Calculations on carbon at the nitrogen position (CN) (next to 4 Ta and 2 W) in orthorhombic TaWN2 [Pmc21, orthorhombic] (25% C) with GGA-PBE yield a density of states within about 0.4 eV of the Fermi energy of 0.246 states/eV per atom. Calculations on Al substituting for Si (5-fold site) in LaIrSi3 [I4mm] (3.7% Al) with vdW-DF-cx yield a density of states within about 0.4 eV of the Fermi energy of 0.324 states/eV per atom.